DFT results

Within DFT (PBEsol), PrNi₅ in P6/mmm (under biaxial strain of +2.4% in the (0001) plane) (remark: doubtful) is found to have a magnetic moment of 0.0 Bohr magnetons per atom.
Within HSE12s, Mn₂Ir₃Ge in P6₃/mmc (remark: not the ground state) is found to have a magnetic moment of 1.4 Bohr magnetons per atom.